Simulation summary

HSE06 gives substitutional As on the P site (As_{P}) (site 1 of 2) in V2SrP4O14 (P-1) (1 in 8) a calculated HOMO-LUMO energy gap ΔE_HL of 3.167 eV, a M_tot per cell of 8 μB and a maximum spin magnetic moment on a single atom of 1.638 μB.